First-principles data

Crystal, Symmetry, System, Theory, Theoretical band gap [eV]
Na2SnSTe2, No. 156, lattice fixed to that of Ag2SnSTe2, HSE06 hybrid DFT, 0.00